DFT results

We ran r²SCAN on Sc6CN2 in C2/m and found that its bulk modulus is 101 GPa.